Computed values

the reaction HCOO* → CO2* + H* on Ru(0001)
functional: optB88-vdW//rev-vdW-DF2
remark: the same calculation in rev-vdW-DF2 missed its lab check
activation barrier from the adsorbed reactant: 0.85 eV

a free-standing (111) film of 5 cation layers cut from monoclinic (P21/c) HfO2, with 1 × (3 O replaced by 2 N) on each face per 49 Å² cell
functional: r²SCAN+rVV10
remark: not checked against measurements
mean cation Bader charge in cation layer 1 (counted from the surface, mean of both faces): 2.53 e
mean cation Bader charge in cation layer 2 (counted from the surface, mean of both faces): 2.63 e
mean cation Bader charge in cation layer 3 (counted from the surface, mean of both faces): 2.65 e

the first intermediate in the aqueous cleavage of the Ge-O bond of Ge(OH)3-OGe(OH)3 (a cluster model of GeO2) by HF2⁻ with NH4⁺, 3 further explicit waters, etchant at 1 mol/L, its parts already together, associative path; at this point: adduct
functional: ωB97M-V/SMD//B3LYP-D4
Ge-O Wiberg bond order (bond to the leaving group): 0.48
intrinsic atomic orbital charge on the central Ge: 1.77 e
intrinsic atomic orbital charge on the leaving O: -0.89 e
Ge-F Wiberg bond order (new bond): 0.49

bare W(110) vs. amorphous Si₃N₄, NH₂ and NH densities 4.3 and 4.3 nm⁻², initial uptake of (cyclopentadienyl)trimethoxohafnium after the inhibitor (dimethylamino)trimethylsilane (100 Pa; a full layer wherever it stays), 10 Pa precursor partial pressure
functional: transition-state theory on r²SCAN+rVV10 (no better than guessing on published processes)
remark: this method missed its lab check on sticking probabilities; first steps on ideal surfaces, not a film's selectivity; one patch of a glass that a learned potential made; the slab has a lower form; this approach missed its lab check on selectivity; uptake on W(110) is rough
log10 of the uptake rate on W(110) over that on Si3N4 (150 °C): -10.0
log10 of the uptake rate on W(110) over that on Si3N4 (250 °C): -9.1
log10 of the uptake rate on W(110) over that on Si3N4 (350 °C): -8.1

β-Si₃N₄(0001) with 6.0 × 10¹⁴ OH/cm² and 6.0 × 10¹⁴ NH/cm², etch step (*N)2(*NH)SiF + HF(g) → (*N)2SiF2···*NH2 (HF adding across the Si-N back bond (to *NH)), 1.50 nm² supercell
functional: r²SCAN+rVV10
remark: not checked against measurements; the surface is metastable, as it has a lower form
adsorption energy before reaction (negative if bound): -0.48 eV
reaction energy (from the separated reactants to the product): 0.24 eV

intermediate state in Ge-Si bond cleavage by F⁻(aq) in SiGe modeled as the cluster Ge(GeH₃)₂(OH)-SiH₃, 3 further explicit waters, etchant at 1 mol/L, direct path with no adduct; at this point: with the bond broken and a new group on the center
functional: B3LYP-D4/C-PCM
Ge-Si distance (bond to the leaving group): 4.212 Å
Ge-F distance (new bond): 1.823 Å
angle between the new bond and the bond to the leaving group: 96 degrees

hexagonal intermetallic ScOs₂ in P6₃/mmc
functional: r²SCAN + SOC + Boltzmann transport
remark: the same calculation in r2SCAN missed its lab check; the mean free path is too short for Boltzmann transport to be reliable
phonon-limited resistivity at 295 K (along a): 155 μΩ cm
phonon-limited resistivity at 295 K (along c): 56.2 μΩ cm
phonon-limited resistivity at 295 K (averaged over directions): 97.7 μΩ cm

the reaction SiHCl* → SiH* + Cl* on Si-terminated tetragonal WSi2(112)
functional: optB88-vdW//rev-vdW-DF2
remark: the same calculation in rev-vdW-DF2 missed its lab check
activation barrier from the adsorbed reactant: 0.27 eV